Computed values

- BaCu2Si2Sr in P-3m1: r2SCAN+SOC electronic DOS in a window of about ±0.2 eV centered on the Fermi energy 0.654 states/eV per atom